First-principles data

Calculations on the neutral magnesium self-interstitial in Mg3Hf2 in R-3m (magnesium-rich, 35 atoms/cell) with PET-MAD-S 1.6 (machine-learned potential) yield an E_f of 2.36 eV.
Calculations on a neutral vacant zinc site (site 1 of 6) in ZnO (zinc oxide) in P3m1 (oxygen-rich, 36 atoms/cell) with MACE-MPA-0 (machine-learned potential) yield an E_f of 1.40 eV.
With r2SCAN+rVV10, we obtain for the neutral oxygen self-interstitial in Al2Ti2GeO9 in C2/m (56-atom cell, μ_i = μ_i(pure element)) (remark: doubtful: the cell isn't fully relaxed) an E_f of 1.39 eV.
Calculations on a neutral selenium-on-indium antisite (5-fold site) in In3Se2 in Fdd2 (indium-rich, 30 atoms/cell) with DFT-PBEsol yield an E_f of 0.93 eV.
With PET-MAD-S 1.6 (machine-learned potential), we obtain for neutral interstitial hydrogen in Pd8AgZn2 in C2/m (33-atom cell, μ_i = μ_i(pure element)) an E_f of -0.01 eV.
Calculations on a neutral Ni-on-Ga antisite in MnRuNiGa in F-43m (32-atom cell, from the pure elements) with DFT-PBEsol (remark: doubtful: the cells may be in different spin or electronic states, so their differences needn't come from the stated change) yield an E_f of 1.62 eV.
With SevenNet-l3i5 (machine-learned potential), we obtain for a neutral rhodium-on-magnesium antisite (next to 3 Ag, 4 Au, 6 Mg and 1 Rh) in Mg4RhAu2Ag in R-3m (32-atom cell, μ_i = μ_i(pure element)) an E_f of 1.09 eV.
With DFT-r2SCAN, we obtain for a neutral Fe vacancy in HfFe4Ge2 in P42/mnm (28-atom cell, from the pure elements) an E_f of 0.63 eV.
Calculations on a neutral vacant phosphorus site (next to 3 B and 1 Ga) in Ga2BP3 in P3m1 (24-atom cell, μ_i = μ_i(pure element)) with DFT-PBEsol yield an E_f of 2.48 eV.
With vdW-DF2, we obtain for a neutral aluminum-on-iron antisite in FeCo3Al2 in P4/mmm (24-atom cell, μ_i = μ_i(pure element)) (remark: doubtful: it includes the strain energy of another functional's geometry) an E_f of -1.23 eV.
With MS1, we obtain for a neutral vacant aluminum site (site 3 of 3) in ScCo4Al3 in P4/mmm (32-atom cell, μ_i = μ_i(pure element)) (remark: doubtful: it includes the strain energy of another functional's geometry) an E_f of 3.80 eV.
Calculations on a neutral vacant iridium site in Y2VIr3 in R-3m (24-atom cell, μ_i = μ_i(pure element)) with r2SCAN+SOC (remark: doubtful: it includes the strain energy of another functional's geometry) yield an E_f of 3.33 eV.